First-principles data

## TiS2O6 [P-3m1, trigonal]
rev-vdW-DF2 results
heat of formation: -1.88 eV per atom